1. Mg₇FeV₈O₁₆ in P-1, no. 2: HSE06 (remark: the magnetic order is undecided) largest atomic moment 3.41 μB, magnetisation 0.15 T, lead of parallel spins over the best other order -253 meV per magnetic atom